Task: estimate the r²SCAN result for RbTlCa6Nb16O32 (P2).
Answer: calculated VBM–CBM gap 0.00 eV